Relaxed structures from a DFT study of Ga on Al's site at the Al core of the 90° Shockley partial in AlSb (F-43m)

They can include metastable forms and reference structures, such as a clean host or a free molecule. Learned potentials proposed many of the starting structures, and made any amorphous part.

The defect in the dipole's cell (Al287GaSb288, charge +3, net moment 1 μB), relaxed in r2SCAN:
576
Lattice="21.3824 -21.4636 0.0156 23.9224 21.4636 -0.0279 0 0 17.4789" pbc="T T T"
Sb 22.249 -18.337 0.023
Al 24.74 -17.425 0.029
Sb 17.072 -14.751 0.016
Sb 24.63 -14.751 0.017
Al 19.598 -13.855 0.018
Al 27.11 -13.804 0.011
Sb 11.957 -11.186 0.026
Sb 19.563 -11.173 0.009
Sb 27.087 -11.144 0.003
Al 22.088 -10.282 0.006
Al 9.385 -6.673 0.023
Al 32.134 -6.743 0.017
Sb 32.196 -4.069 0.016
Sb 9.304 -3.98 0.029
Al 4.182 -3.121 0.024
Al 1.244 0.458 0.038
Ga 15.718 0.72 0.006
Sb 8.295 3.136 0.004
Sb 38.59 3.085 0.016
Al 25.569 4.048 -0.011
Al 41.115 4.034 -0.003
Sb 33.324 6.648 0.036
Sb 18.185 6.737 -0.007
Sb 25.688 6.721 -0.005
Al 20.702 7.616 -0.01
Al 28.228 7.606 0.004
Al 35.87 7.566 0.005
Sb 13.217 10.269 -0.015
Sb 20.723 10.28 0
Sb 28.27 10.288 0.002
Al 15.722 11.133 0.023
Al 23.231 11.187 -0.007
Al 30.804 11.177 0.018
Sb 23.193 13.862 -0.008
Sb 30.783 13.868 0.003
Al 18.191 14.677 -0.012
Al 25.704 14.759 -0.007
Sb 25.592 17.436 -0.014
Al 20.556 18.315 -0.016
Sb 3.805 -0.453 0.117
Al 8.772 0.474 0.107
Al 33.302 3.944 0.088
Sb 15.697 13.787 0.071
Al 34.72 -3.275 0.212
Sb 35.255 -0.666 0.735
Sb 37.9 -0.665 1.934
Al 12.021 0.726 1.896
Al 13.253 -6.652 2.133
Sb 13.307 -3.94 2.052
Al 15.932 -3.146 2.133
Sb 31.34 -0.498 2.121
Al 26.475 0.472 2.097
Sb 11.849 3.324 2.128
Al 9.452 7.67 2.13
Sb 18.492 -18.324 2.2
Al 21.003 -17.42 2.208
Sb 20.872 -14.748 2.2
Sb 28.356 -14.709 2.18
Al 15.754 -13.901 2.201
Al 23.381 -13.851 2.199
Sb 15.75 -11.197 2.193
Sb 23.342 -11.177 2.189
Sb 30.822 -11.15 2.168
Al 10.691 -10.257 2.215
Al 18.29 -10.296 2.197
Al 25.847 -10.269 2.19
Al 33.344 -10.343 2.179
Sb 33.339 -7.7 2.183
Sb 18.337 -7.603 2.197
Sb 25.88 -7.598 2.181
Sb 10.7 -7.541 2.206
Al 20.88 -6.714 2.186
Al 28.391 -6.711 2.177
Sb 5.505 -3.993 2.215
Sb 21.016 -4.031 2.186
Sb 28.492 -4.036 2.172
Al 38.266 -3.307 2.19
Al 31.005 -3.172 2.195
Al 23.561 -3.114 2.173
Al 8.029 -3.046 2.247
Sb 16.417 -0.479 2.21
Sb 23.912 -0.447 2.153
Al 18.986 0.461 2.159
Al 42.811 0.475 2.163
Sb 4.605 3.121 2.196
Sb 19.273 3.123 2.169
Sb 26.832 3.134 2.163
Al 37.184 3.889 2.197
Al 21.803 4.035 2.168
Al 29.415 4.002 2.175
Al 7.05 4.1 2.163
Al 14.372 4.131 2.199
Sb 37.133 6.607 2.182
Sb 21.92 6.706 2.176
Sb 29.501 6.689 2.182
Sb 14.435 6.774 2.172
Al 16.954 7.607 2.185
Al 24.44 7.619 2.179
Al 32.059 7.556 2.23
Sb 16.969 10.261 2.202
Sb 24.483 10.296 2.181
Sb 32.087 10.264 2.202
Al 19.47 11.16 2.185
Al 27.007 11.195 2.184
Sb 19.433 13.826 2.187
Sb 26.986 13.878 2.181
Al 21.927 14.741 2.179
Al 29.511 14.784 2.189
Sb 21.81 17.414 2.169
Al 24.299 18.329 2.17
Sb 23.956 21.002 2.188
Al 35.835 -6.853 2.297
Al 5.128 0.474 2.265
Sb 34.535 3.036 2.323
Sb 35.799 -4.204 2.425
Sb 7.757 -0.362 2.426
Al 33.79 0.458 2.654
Sb 12.752 -0.475 4.133
Al 38.914 0.455 4.237
Sb 14.509 -7.544 4.348
Al 12.113 -3.104 4.296
Sb 27.587 -0.45 4.321
Sb 41.503 -0.462 4.282
Al 22.682 0.464 4.349
Al 30.095 0.465 4.251
Sb 15.558 3.144 4.342
Al 25.573 4.039 4.346
Al 41.109 4.025 4.348
Sb 10.698 6.849 4.319
Al 20.556 18.335 4.347
Sb 22.26 -18.335 4.392
Al 24.752 -17.425 4.398
Sb 17.068 -14.761 4.38
Sb 24.627 -14.757 4.385
Al 19.596 -13.865 4.382
Al 27.117 -13.849 4.381
Sb 11.958 -11.197 4.392
Sb 19.566 -11.185 4.376
Sb 27.073 -11.187 4.372
Al 14.487 -10.257 4.37
Al 22.09 -10.29 4.373
Al 29.572 -10.307 4.36
Sb 29.572 -7.658 4.362
Sb 22.132 -7.611 4.365
Al 32.095 -6.885 4.368
Al 17.068 -6.679 4.371
Al 24.65 -6.702 4.364
Al 9.443 -6.583 4.398
Sb 32.091 -4.252 4.356
Sb 39.492 -4.101 4.403
Sb 17.165 -3.977 4.371
Sb 24.778 -4.027 4.355
Sb 9.455 -3.846 4.407
Al 4.16 -3.129 4.389
Al 19.759 -3.122 4.359
Al 27.3 -3.121 4.353
Sb 3.83 -0.453 4.405
Sb 20.099 -0.453 4.393
Al 1.284 0.466 4.372
Al 15.238 0.496 4.393
Sb 23.025 3.127 4.351
Sb 30.662 3.096 4.387
Sb 38.566 3.112 4.363
Sb 8.207 3.268 4.39
Al 18.073 4.036 4.357
Al 10.656 4.219 4.369
Sb 33.32 6.636 4.443
Sb 18.168 6.699 4.367
Sb 25.696 6.718 4.357
Al 20.681 7.596 4.36
Al 28.237 7.613 4.361
Al 35.871 7.552 4.376
Al 13.209 7.662 4.359
Sb 13.21 10.303 4.364
Sb 20.715 10.263 4.364
Sb 28.287 10.302 4.364
Al 15.731 11.119 4.396
Al 23.221 11.178 4.366
Al 30.824 11.209 4.378
Sb 15.717 13.763 4.441
Sb 23.186 13.852 4.363
Sb 30.831 13.917 4.369
Al 18.192 14.695 4.382
Al 25.695 14.751 4.363
Sb 25.577 17.427 4.355
Al 33.29 3.931 4.509
Al 34.513 -3.301 4.602
Al 8.801 0.687 4.733
Sb 34.01 -0.68 5.14
Al 11.135 0.708 5.872
Sb 31.352 -0.668 6.302
Sb 18.347 -7.593 6.542
Al 20.888 -6.709 6.545
Al 28.372 -6.749 6.549
Sb 28.443 -4.087 6.546
Sb 21.019 -4.03 6.533
Al 30.959 -3.298 6.53
Al 23.564 -3.117 6.537
Sb 23.903 -0.45 6.529
Sb 37.91 -0.511 6.473
Al 26.439 0.487 6.52
Al 42.789 0.461 6.47
Sb 19.264 3.112 6.541
Sb 26.809 3.146 6.54
Sb 11.896 3.208 6.466
Al 21.797 4.026 6.537
Al 29.377 4.033 6.544
Al 14.375 4.096 6.513
Sb 14.432 6.745 6.529
Sb 21.916 6.699 6.544
Al 24.439 7.607 6.543
Al 9.457 7.671 6.524
Sb 24.479 10.283 6.548
Al 27.003 11.177 6.55
Sb 26.972 13.857 6.547
Al 21.93 14.75 6.546
Al 29.494 14.753 6.55
Sb 21.814 17.427 6.535
Al 24.305 18.34 6.54
Sb 23.975 21.016 6.52
Sb 18.467 -18.336 6.565
Al 20.985 -17.434 6.573
Sb 20.861 -14.76 6.57
Sb 28.353 -14.698 6.586
Al 15.799 -13.853 6.566
Al 23.372 -13.864 6.57
Sb 15.771 -11.164 6.551
Sb 23.332 -11.19 6.561
Sb 30.823 -11.145 6.55
Al 10.693 -10.26 6.577
Al 18.307 -10.279 6.555
Al 25.837 -10.286 6.555
Al 33.339 -10.317 6.569
Sb 33.336 -7.67 6.577
Sb 25.862 -7.618 6.551
Sb 10.704 -7.544 6.577
Al 35.843 -6.843 6.635
Al 13.255 -6.645 6.554
Sb 5.47 -4.032 6.567
Sb 13.313 -3.93 6.553
Al 38.228 -3.191 6.564
Al 7.981 -3.083 6.581
Al 15.917 -3.08 6.583
Al 4.922 0.466 6.647
Al 18.84 0.46 6.584
Sb 4.59 3.133 6.582
Al 37.281 4.011 6.583
Al 7.042 4.112 6.6
Sb 29.487 6.712 6.555
Sb 37.192 6.695 6.559
Al 16.945 7.601 6.554
Al 32.04 7.588 6.598
Sb 16.969 10.255 6.579
Sb 32.081 10.286 6.57
Al 19.474 11.145 6.551
Sb 19.447 13.806 6.552
Sb 35.812 -4.193 6.714
Sb 7.431 -0.45 6.72
Sb 16.218 -0.397 6.7
Sb 34.741 3.085 6.699
Al 35.478 0.501 7.021
Sb 11.242 -0.433 8.366
Sb 27.757 -0.447 8.638
Al 39.164 0.445 8.606
Al 30.355 0.461 8.601
Sb 19.563 -11.174 8.745
Sb 27.086 -11.142 8.745
Al 14.496 -10.284 8.742
Al 22.088 -10.283 8.744
Al 29.592 -10.256 8.733
Sb 14.54 -7.587 8.717
Sb 22.128 -7.603 8.735
Sb 29.619 -7.595 8.738
Al 17.093 -6.712 8.732
Al 24.65 -6.699 8.735
Sb 39.485 -4.126 8.723
Sb 17.224 -4.028 8.718
Sb 24.781 -4.018 8.725
Al 11.823 -3.071 8.65
Al 19.792 -3.137 8.723
Al 27.308 -3.107 8.723
Sb 20.153 -0.472 8.699
Sb 41.673 -0.467 8.694
Al 22.688 0.467 8.701
Sb 8.297 3.149 8.75
Sb 23.025 3.129 8.721
Sb 30.693 3.117 8.703
Sb 15.587 3.279 8.724
Al 25.567 4.046 8.726
Al 41.115 4.033 8.737
Al 10.729 4.147 8.657
Al 18.114 4.081 8.724
Sb 18.19 6.734 8.736
Sb 25.686 6.719 8.733
Sb 10.708 6.79 8.691
Al 13.212 7.634 8.715
Al 20.7 7.618 8.73
Al 28.226 7.604 8.743
Al 35.87 7.566 8.744
Sb 13.215 10.276 8.723
Sb 20.725 10.283 8.74
Sb 28.268 10.286 8.741
Al 23.232 11.189 8.733
Sb 23.193 13.863 8.732
Sb 30.779 13.864 8.743
Al 18.192 14.679 8.728
Al 25.704 14.759 8.733
Sb 25.589 17.435 8.727
Al 20.557 18.316 8.723
Sb 22.244 -18.338 8.764
Al 24.733 -17.424 8.775
Sb 17.072 -14.752 8.756
Sb 24.627 -14.75 8.759
Al 19.599 -13.856 8.756
Al 27.107 -13.803 8.756
Sb 11.957 -11.187 8.766
Al 9.38 -6.679 8.764
Al 32.135 -6.744 8.756
Sb 32.198 -4.069 8.755
Sb 9.291 -3.986 8.771
Al 4.178 -3.123 8.767
Al 1.239 0.457 8.778
Sb 38.59 3.084 8.755
Al 33.303 3.944 8.827
Sb 33.324 6.647 8.775
Al 15.722 11.135 8.763
Al 30.802 11.174 8.757
Sb 15.698 13.79 8.81
Sb 3.798 -0.455 8.858
Al 8.697 0.485 8.869
Al 15.109 0.683 8.941
Al 34.72 -3.275 8.952
Sb 35.255 -0.666 9.475
Al 12.651 0.707 10.317
Sb 37.901 -0.665 10.673
Sb 13.319 -3.923 10.782
Al 26.483 0.473 10.826
Sb 11.921 3.225 10.834
Sb 18.49 -18.325 10.941
Al 21 -17.42 10.95
Sb 20.871 -14.748 10.94
Sb 28.357 -14.709 10.922
Al 15.754 -13.901 10.941
Al 23.379 -13.85 10.941
Sb 15.75 -11.197 10.933
Sb 23.341 -11.176 10.929
Sb 30.823 -11.153 10.908
Al 18.291 -10.297 10.932
Al 25.846 -10.267 10.931
Al 33.343 -10.34 10.919
Sb 33.338 -7.698 10.923
Sb 18.338 -7.606 10.926
Sb 25.879 -7.596 10.921
Sb 10.706 -7.535 10.945
Al 20.88 -6.716 10.921
Al 28.389 -6.707 10.918
Al 13.258 -6.637 10.868
Sb 21.018 -4.034 10.914
Sb 28.49 -4.032 10.911
Al 38.266 -3.306 10.929
Al 31.005 -3.172 10.934
Al 15.947 -3.111 10.877
Al 23.562 -3.115 10.907
Sb 16.477 -0.465 10.924
Sb 31.339 -0.498 10.859
Sb 23.924 -0.448 10.868
Al 19.006 0.467 10.887
Al 42.811 0.475 10.904
Sb 4.601 3.119 10.937
Sb 19.289 3.128 10.905
Sb 26.834 3.135 10.899
Al 37.184 3.888 10.936
Al 21.811 4.039 10.907
Al 29.416 4.003 10.913
Al 7.047 4.098 10.905
Al 14.374 4.188 10.896
Sb 37.133 6.607 10.922
Sb 21.925 6.709 10.914
Sb 29.503 6.691 10.92
Sb 14.449 6.818 10.919
Al 16.968 7.625 10.922
Al 24.443 7.622 10.918
Al 9.456 7.666 10.866
Sb 16.978 10.275 10.942
Sb 24.485 10.298 10.92
Sb 32.089 10.266 10.942
Al 19.477 11.169 10.924
Al 27.008 11.195 10.924
Sb 19.437 13.834 10.927
Sb 26.985 13.877 10.921
Al 21.93 14.745 10.919
Al 29.509 14.782 10.93
Sb 21.811 17.417 10.91
Al 24.3 18.331 10.911
Sb 23.958 21.004 10.932
Al 10.693 -10.252 10.954
Al 35.835 -6.851 11.037
Sb 5.502 -3.997 10.956
Al 8.024 -3.049 10.993
Al 5.111 0.47 11.014
Al 32.06 7.558 10.969
Sb 34.534 3.036 11.062
Sb 35.799 -4.203 11.165
Sb 7.727 -0.372 11.185
Al 33.789 0.457 11.394
Sb 12.806 -0.43 12.777
Al 12.147 -3.045 13.02
Sb 41.502 -0.461 13.022
Al 30.094 0.466 12.989
Al 38.913 0.455 12.976
Sb 15.569 3.143 13.037
Al 10.694 4.177 13.036
Sb 10.709 6.818 13.038
Sb 22.259 -18.335 13.133
Al 24.752 -17.426 13.139
Sb 17.068 -14.761 13.12
Sb 24.626 -14.758 13.126
Al 19.596 -13.864 13.122
Al 27.117 -13.85 13.12
Sb 11.959 -11.195 13.131
Sb 19.566 -11.184 13.114
Sb 27.073 -11.187 13.112
Al 14.487 -10.253 13.109
Al 22.089 -10.289 13.113
Al 29.571 -10.306 13.097
Sb 29.571 -7.657 13.101
Sb 22.131 -7.61 13.104
Sb 14.51 -7.538 13.085
Al 32.094 -6.885 13.109
Al 17.076 -6.693 13.104
Al 24.649 -6.7 13.103
Al 9.452 -6.568 13.135
Sb 32.09 -4.251 13.097
Sb 39.492 -4.1 13.143
Sb 17.183 -3.999 13.094
Sb 24.777 -4.024 13.092
Sb 9.481 -3.828 13.142
Al 4.161 -3.13 13.132
Al 19.774 -3.129 13.094
Al 27.299 -3.118 13.092
Sb 20.175 -0.466 13.088
Sb 27.584 -0.447 13.058
Al 1.284 0.466 13.119
Al 15.288 0.482 13.087
Al 22.733 0.465 13.076
Sb 23.037 3.131 13.089
Sb 30.662 3.097 13.126
Sb 38.565 3.112 13.103
Sb 8.228 3.259 13.118
Al 18.076 4.038 13.084
Al 25.582 4.043 13.086
Al 41.108 4.025 13.089
Sb 18.175 6.702 13.103
Sb 25.701 6.722 13.096
Al 20.687 7.599 13.098
Al 28.241 7.617 13.101
Al 35.871 7.554 13.115
Al 13.206 7.672 13.097
Sb 13.208 10.312 13.108
Sb 20.718 10.266 13.103
Sb 28.291 10.307 13.104
Al 15.731 11.122 13.134
Al 23.224 11.18 13.105
Al 30.829 11.216 13.117
Sb 23.187 13.854 13.103
Sb 30.839 13.924 13.108
Al 18.192 14.697 13.121
Al 25.696 14.752 13.103
Sb 25.577 17.427 13.097
Al 20.556 18.336 13.087
Sb 3.828 -0.454 13.159
Al 33.29 3.932 13.248
Sb 33.32 6.637 13.182
Sb 15.717 13.766 13.181
Al 34.512 -3.301 13.342
Al 8.812 0.676 13.467
Sb 34.007 -0.68 13.88
Al 11.187 0.747 14.522
Sb 31.348 -0.667 15.042
Sb 37.908 -0.511 15.213
Al 42.788 0.461 15.212
Sb 11.894 3.234 15.189
Al 14.375 4.093 15.185
Al 9.462 7.66 15.238
Sb 18.467 -18.336 15.305
Al 20.985 -17.433 15.314
Sb 20.86 -14.758 15.311
Sb 28.358 -14.703 15.321
Al 15.798 -13.852 15.306
Al 23.371 -13.863 15.31
Sb 15.771 -11.163 15.29
Sb 23.331 -11.188 15.301
Sb 30.826 -11.154 15.282
Al 10.695 -10.255 15.316
Al 18.308 -10.282 15.296
Al 25.836 -10.284 15.293
Al 33.338 -10.316 15.311
Sb 33.335 -7.669 15.32
Sb 18.349 -7.598 15.282
Sb 25.86 -7.616 15.29
Sb 10.709 -7.537 15.314
Al 20.889 -6.711 15.286
Al 28.371 -6.748 15.289
Al 13.257 -6.632 15.29
Sb 28.441 -4.085 15.286
Sb 5.48 -4.029 15.306
Sb 21.026 -4.032 15.273
Sb 13.315 -3.911 15.289
Al 30.957 -3.297 15.27
Al 38.227 -3.191 15.304
Al 7.994 -3.083 15.312
Al 15.941 -3.144 15.316
Al 23.57 -3.115 15.279
Sb 16.412 -0.477 15.287
Sb 23.914 -0.449 15.277
Al 18.987 0.461 15.282
Al 26.447 0.489 15.264
Sb 4.601 3.131 15.317
Sb 19.276 3.123 15.272
Sb 26.812 3.148 15.282
Al 21.809 4.033 15.275
Al 29.379 4.035 15.285
Al 37.28 4.012 15.323
Al 7.055 4.105 15.323
Sb 14.437 6.744 15.264
Sb 21.923 6.705 15.282
Sb 29.49 6.715 15.295
Sb 37.192 6.696 15.299
Al 16.948 7.603 15.284
Al 24.445 7.611 15.282
Al 32.042 7.591 15.337
Sb 16.97 10.257 15.317
Sb 24.482 10.286 15.287
Sb 32.084 10.29 15.31
Al 19.475 11.145 15.289
Al 27.006 11.18 15.289
Sb 19.447 13.806 15.291
Sb 26.975 13.86 15.286
Al 21.93 14.75 15.286
Al 29.499 14.756 15.288
Sb 21.814 17.427 15.275
Al 24.305 18.34 15.28
Sb 23.972 21.016 15.263
Al 35.843 -6.843 15.375
Al 4.945 0.464 15.391
Sb 34.74 3.085 15.438
Sb 35.811 -4.193 15.454
Sb 7.459 -0.45 15.467
Al 35.477 0.501 15.76
Sb 11.403 -0.387 17.088
Al 39.162 0.445 17.345
Al 30.353 0.461 17.344
Al 11.833 -3.061 17.404
Sb 41.67 -0.468 17.433
Sb 27.755 -0.447 17.386
Sb 30.693 3.117 17.444
Sb 15.559 3.305 17.442
Al 10.698 4.173 17.364
Sb 10.702 6.808 17.425
Al 13.213 7.625 17.449
Al 14.496 -10.284 17.48
Al 29.594 -10.262 17.466
Sb 14.538 -7.585 17.454
Sb 22.127 -7.601 17.478
Sb 29.62 -7.599 17.474
Al 17.095 -6.726 17.476
Al 24.65 -6.698 17.476
Sb 39.484 -4.127 17.462
Sb 17.238 -4.042 17.467
Sb 24.78 -4.017 17.469
Al 19.805 -3.141 17.466
Al 27.308 -3.107 17.465
Sb 20.172 -0.476 17.462
Al 22.704 0.467 17.455
Sb 23.026 3.13 17.464
Al 18.124 4.085 17.46
